First-principles data

formula	space group	system	theory	remark	result
monoclinic NbO8Ti3	P2/m	-	DFT-LDA	doubtful	density of electronic states g(E) within roughly 0.4 eV on either side of the Fermi level 0.339 states/eV per atom
orthorhombic dinickel germanide	-	-3% biaxial strain in the (100) plane, other dimensions held	WC	-	density of electronic states g(E) within roughly 0.4 eV on either side of the Fermi level 0.433 states/eV per atom; total energy per atom referenced to zero strain 34.15 meV atom⁻¹; mean in-plane stress (negative in compression) -16.61 GPa
Si7C6Ge	R3m	-	GFN1-xTB (tight binding)	doubtful: the k-mesh, or the interpolation on it, may be too coarse	density of electronic states g(E) within roughly 0.4 eV on either side of the Fermi level 0.172 states/eV per atom
monoclinic Hf2N7W5	C2/m	-	DFT (PBE)	-	density of electronic states g(E) within roughly 0.4 eV on either side of the Fermi level 0.304 states/eV per atom
orthorhombic nickel titanium	Pmma	at 9 GPa	WC	-	density of electronic states g(E) within roughly 0.4 eV on either side of the Fermi level 1.020 states/eV per atom
hexagonal Cu10KY	P6/mmm	-	DFT (PBEsol)	-	density of electronic states g(E) within roughly 0.4 eV on either side of the Fermi level 0.409 states/eV per atom
HfIr3Rh3As4	Amm2	+2% biaxial strain in the (100) plane, other dimensions held	DFT (r2SCAN)	-	density of electronic states g(E) within roughly 0.4 eV on either side of the Fermi level 0.500 states/eV per atom
monoclinic NbRu2Si2Zr	Pm	at 6 GPa	revTPSS	-	density of electronic states g(E) within roughly 0.4 eV on either side of the Fermi level 0.600 states/eV per atom
orthorhombic C3Hf3N8	Imm2	-	DFT-LDA	-	density of electronic states g(E) within roughly 0.4 eV on either side of the Fermi level 0.121 states/eV per atom
orthorhombic Mo2ReS8W	Pmm2	+1.5% uniaxial strain along [001]	PBE+D3(BJ)	-	density of electronic states g(E) within roughly 0.4 eV on either side of the Fermi level 0.234 states/eV per atom; total energy per atom referenced to zero strain 2.111 meV atom⁻¹; uniaxial stress (tension positive) 2.672 GPa
monoclinic GeSiW	Cm	-	DFT (PBE)	-	density of electronic states g(E) within roughly 0.4 eV on either side of the Fermi level 0.196 states/eV per atom
trigonal ordered Ti1.5Zr0.5NbN3	P3m1	on the lattice of Hf3ZrNb2N6	DFT (PBEsol)	-	density of electronic states g(E) within roughly 0.4 eV on either side of the Fermi level 0.469 states/eV per atom
monoclinic AlB3P4	C2/m	-	DFT (r2SCAN)	-	density of electronic states g(E) within roughly 0.4 eV on either side of the Fermi level 0.127 states/eV per atom
trigonal Al4C4Ti	P-3m1	+2% uniaxial strain along [1-100]	DFT (PBE)	-	density of electronic states g(E) within roughly 0.4 eV on either side of the Fermi level 0.147 states/eV per atom; total energy per atom referenced to zero strain 3.636 meV atom⁻¹; uniaxial stress (tension positive) 5.400 GPa
hexagonal ordered Hf0.375Zr0.625N	P-6m2	P-6m2 order with 12% unlike pairs	revTPSS	-	density of electronic states g(E) within roughly 0.4 eV on either side of the Fermi level 0.260 states/eV per atom
monoclinic ordered GeS1.25Te0.75	Pm	on the lattice of Hf4S5Te3	optB88-vdW	-	density of electronic states g(E) within roughly 0.4 eV on either side of the Fermi level 0.403 states/eV per atom
monoclinic Mo2NbS8W	Cm	at 1.5 GPa	GFN1-xTB (tight binding)	-	density of electronic states g(E) within roughly 0.4 eV on either side of the Fermi level 0.318 states/eV per atom
VNbO4	Pmma	+3% uniaxial strain along [010], other dimensions held	DFT (PBE)	-	density of electronic states g(E) within roughly 0.4 eV on either side of the Fermi level 0.416 states/eV per atom; spin polarisation in the vicinity of the Fermi level 51.94 %; largest atomic spin magnetic moment 1.085 Bohr magnetons; total energy per atom referenced to zero strain 11.35 meV atom⁻¹; uniaxial stress (tension positive) 6.409 GPa
monoclinic S8SnTiZr2	P2/m	-	DFT-LDA	-	density of electronic states g(E) within roughly 0.4 eV on either side of the Fermi level 0.152 states/eV per atom; modulus of rigidity (Hill average) 29.00 GPa; VRH Young's modulus 72.07 GPa
orthorhombic MoN6Ta5	Pmm2	-	DFT (r2SCAN)	-	density of electronic states g(E) within roughly 0.4 eV on either side of the Fermi level 0.176 states/eV per atom
Mo3P	I-42m	-	DFT (r2SCAN)	-	density of electronic states g(E) within roughly 0.4 eV on either side of the Fermi level 0.662 states/eV per atom
orthorhombic CoNi4Si10	Immm	+1% biaxial strain in the (010) plane	DFT (PBEsol)	doubtful: the average over energy may be far from the value at the Fermi level itself, and can even change the other way	density of electronic states g(E) within roughly 0.4 eV on either side of the Fermi level 0.224 states/eV per atom
Si7C9	Pmm2	-	DFT (r2SCAN)	-	density of electronic states g(E) within roughly 0.4 eV on either side of the Fermi level 0.052 states/eV per atom
monoclinic ordered MoSe0.5Te1.5	P2_1/m	-	optB88-vdW	-	density of electronic states g(E) within roughly 0.4 eV on either side of the Fermi level 0.352 states/eV per atom